DFT results

Crystal, Space group, Theory, Number of electrons in occupied 3p states per K atom, K 3p-band center vs. VBM (occupied states) [eV], Number of electrons in occupied 2p states per O atom, O 2p-band center vs. VBM (occupied states) [eV], Number of electrons in occupied 1s states per H atom, H 1s-band center vs. VBM (occupied states) [eV]
ordered K0.5Na0.5OH, I4/mcm, DFT (r2SCAN), 6.0, -11.87, 5.2, -1.40, 0.3, -4.36